DFT results

At the PBE level, Ti<sub>7</sub>HfSi<sub>7</sub>Ge (Pm) (4.5 GPa) shows a N(E) within ~0.4 eV of E<sub>F</sub> of 0.387 states/eV per atom. At the r2SCAN level, Nb<sub>3</sub>SrBa<sub>2</sub>O<sub>9</sub> (P4/mmm) shows a N(E) within ~0.4 eV of E<sub>F</sub> of 0.247 states/eV per atom. According to PBEsol, Ba2Sc2MnO6 (I4/mmm) (remark: doubtful) has a N(E) within ~0.4 eV of E<sub>F</sub> of 0.217 states/eV per atom and a spin polarisation near the Fermi level of -47.90 %. At the rSCAN level, W<sub>2</sub>HfTaN<sub>4</sub> (Cm) shows a N(E) within ~0.4 eV of E<sub>F</sub> of 0.256 states/eV per atom. According to PBEsol, Te<sub>2</sub>MoO<sub>9</sub> (P4/mmm) has a N(E) within ~0.4 eV of E<sub>F</sub> of 0.173 states/eV per atom. At the PBE level, TaCu<sub>3</sub>As<sub>2</sub>I<sub>2</sub> (Imm2) shows a N(E) within ~0.4 eV of E<sub>F</sub> of 0.457 states/eV per atom. At the PBEsol level, Mn<sub>2</sub>Hf (P6<sub>3</sub>/mmc) shows a N(E) within ~0.4 eV of E<sub>F</sub> of 1.300 states/eV per atom. According to LDA, VTa<sub>6</sub>SiC<sub>4</sub> (P-6m2) has a N(E) within ~0.4 eV of E<sub>F</sub> of 0.617 states/eV per atom, a spin polarisation near the Fermi level of 1.96 % and a maximum local spin moment of 0.843 μB.